| compound | symmetry | system | functional | remark | highest optical phonon frequency at Γ [1/cm] |
|---|---|---|---|---|---|
| Al₃PAsSb | Cm, No. 8 | +4.5% shear strain between [010] and [001] | PET-OMat-S+D3(BJ) (machine-learned potential) | without LO-TO splitting | 423 |
| InAl7N5AsP2 | Pm | -1% uniaxial strain along [010] | GGA-PBEsol | without LO-TO splitting | 712 |